Computed values

DFT (PBE) gives ordered Hf0.8Zr0.2C [I4/mmm, #139] a DOS within ~0.2 eV of EF of 0.135 states/eV per atom. DFT (PBEsol) predicts that TiNbO4 [Cmmm] (+2% biaxial strain in the (001) plane) has a DOS within ~0.2 eV of EF of 0.504 states/eV per atom, a strain energy Es of 9.735 meV per atom and an average in-plane stress (tensile positive) of 7.225 GPa. DFT-LDA predicts that hexagonal close-packed Pd has a DOS within ~0.2 eV of EF of 2.292 states/eV per atom and a ⟨vF⟩ of 2.580 10⁵ m/s. optB88-vdW gives GeBiGaSe4 [I-4m2, #119] a DOS within ~0.2 eV of EF of 0.307 states/eV per atom. DFT (PBEsol) gives CoAs [Pnma, #62] a DOS within ~0.2 eV of EF of 0.676 states/eV per atom. DFT (PBE) gives BaCa2PbS [P4/mmm, #123] (remark: doubtful) a DOS within ~0.2 eV of EF of 0.185 states/eV per atom. DFT (PBEsol) predicts that AuAl4 [Ccce, #68] has a DOS within ~0.2 eV of EF of 0.332 states/eV per atom. DFT (PBE) gives Au [Fm-3m, #225] (+3% equibiaxial strain in (001)) a DOS within ~0.2 eV of EF of 0.291 states/eV per atom, a ⟨vF⟩ of 13.38 10⁵ m/s and an average in-plane stress (tensile positive) of 0.922 GPa. r2SCAN meta-GGA predicts that Hf2Ti2VN5 [C2/m] (+2% biaxial strain in the (001) plane) has a DOS within ~0.2 eV of EF of 0.360 states/eV per atom, a strain energy Es of 14.33 meV per atom and an average in-plane stress (tensile positive) of 10.97 GPa. DFT (PBEsol) predicts that FeCdIn8 [C222] (+3.6% shear strain between [010] and [100]) has a DOS within ~0.2 eV of EF of 0.571 states/eV per atom, a spin polarization ratio near the Fermi energy of -29.48 %, a max. atomic spin moment ms of 1.759 Bohr magnetons, a strain energy Es of 1.344 meV per atom and a τ of 0.407 GPa. r2SCAN meta-GGA predicts that Ir2PtNi [P3m1, #156] has a DOS within ~0.2 eV of EF of 1.362 states/eV per atom and a ⟨vF⟩ of 3.377 10⁵ m/s. SCAN predicts that V2O2Te [I41md] has a DOS within ~0.2 eV of EF of 0.717 states/eV per atom, a spin polarization ratio near the Fermi energy of 67.18 % and a max. atomic spin moment ms of 1.691 Bohr magnetons. DFT (PBEsol) gives LaZnSn [Ima2, #46] (-0.8% uniaxial strain parallel to [010]) a DOS within ~0.2 eV of EF of 0.608 states/eV per atom. DFT (PBE) predicts that Cu2Al3 [P-3m1, #164] has a DOS within ~0.2 eV of EF of 0.272 states/eV per atom, a Drude plasma energy ħω_p averaged over directions of 6.221 eV, a basal-plane Drude plasma energy ħω_p of 6.395 eV, a c-axis unscreened plasma energy of 5.858 eV, a direction-averaged ρλ of 12.46 10⁻¹⁶ Ω m² and a ρ0λ within the basal plane of 12.13 10⁻¹⁶ Ω m². DFT (PBE) gives TaNbSe5 [I4mm] a DOS within ~0.2 eV of EF of 0.538 states/eV per atom. LAK gives AlNbZr2H6 [Amm2, #38] (at a pressure of 1.5 GPa) a DOS within ~0.2 eV of EF of 0.257 states/eV per atom. DFT (PBEsol) predicts that GeV3C3Sn [Pmm2, #25] has a DOS within ~0.2 eV of EF of 0.540 states/eV per atom. SCAN gives LiAg [P3m1, #156] (+1% uniaxial strain parallel to [11-20]) a DOS within ~0.2 eV of EF of 0.324 states/eV per atom and a ⟨vF⟩ of 10.07 10⁵ m/s. DFT (PBE) gives ordered PdGe0.5Si0.5 [Pmn2_1, #31] a DOS within ~0.2 eV of EF of 0.251 states/eV per atom. DFT (PBE) gives HfV2C2Si [P3m1] (-3.6% biaxial strain in the (0001) plane, other dimensions held) a DOS within ~0.2 eV of EF of 0.681 states/eV per atom and an average in-plane stress (tensile positive) of -17.28 GPa. DFT (PBEsol) predicts that LiNiAl2 [Fm-3m, #225] has a DOS within ~0.2 eV of EF of 0.248 states/eV per atom and a ⟨vF⟩ of 9.372 10⁵ m/s. PW91 predicts that ReC2 [P6_3/mmc, #194] has a DOS within ~0.2 eV of EF of 0.397 states/eV per atom. DFT (PBEsol) gives In3AlN3Sb [Pmm2, #25] (+3.6% [100]/[001] shear strain) a DOS within ~0.2 eV of EF of 0.161 states/eV per atom, a strain energy Es of 3.414 meV per atom and a τ of 1.708 GPa. DFT (PBE) predicts that Hf5CN4 [R-3m, #166] has a DOS within ~0.2 eV of EF of 0.274 states/eV per atom.